{"compound": "Cd3ZnTe4", "space_group": "Pm", "method": "PET-OMAD-S+D3(BJ) (machine-learned potential)", "formation energy [eV per atom]": -0.27}
{"compound": "InGa3AlN5", "space_group": "Imm2", "method": "DFT (PBEsol)", "remark": "doubtful", "mean electronic relative permittivity": 6.278, "mean lattice thermal conductivity at 300 K [W/(m K)]": 69.97, "mean lattice thermal conductivity at 300 K with a single isotope of each element [W/(m K)]": 75.09, "long-wavelength refractive index (mean over directions)": 2.506}